Calculated properties

Al2GaIn3P4As2 [Cm, #8]; HSE06 (remark: doubtful: it includes the strain energy of another functional's geometry); energy relative to the composition-weighted average of Ga2AlP2As and In2AlP2As in their Cm forms: -4.258 meV atom⁻¹